We ran r2SCAN+rVV10 on WF₆ on C-type (bixbyite) In₂O₃(111) after fluorination to 3.4 bridging F per square nanometre (coverage 0.56 per nm², intact) (remark: at best metastable, as a reacted form is lower in r2SCAN+rVV10; a bond of the surface opens) and found that its min. d(F–In), adsorbate F to surface In is 2.14 angstrom, its min. d(W–O), adsorbate W to surface O is 1.88 angstrom and its largest change in d(W–F) from the free to the adsorbed molecule is 0.195 angstrom.